Calculated properties

Compound & System & Method & Restoring force on the GeH$_2$ group at t = 249.87 fs [eV/Å] & Restoring force on the GeH$_2$ group at t = 304.87 fs [eV/Å] & Restoring force on the GeH$_2$ group at t = 355.47 fs [eV/Å] & Restoring force on the GeH$_2$ group at t = 406.07 fs [eV/Å] \\
\hline
Si0.5Ge0.5(100)-(2×1), with one H on each dimer atom, then modified (added HCl: 3.3 per nm²) & recoil ejection of GeH2 from the surface, kick along the outward normal to the group GeH2 as a whole, which has 2 Ge-Ge bonds to the surface and whose Ge lies 3.37 Å below the highest atom, 1.22 nm² cell at 0 K, one trajectory after a recoil of 5.147 eV & r2SCAN molecular dynamics & 0.04 & -0.05 & -0.03 & 0.00 \\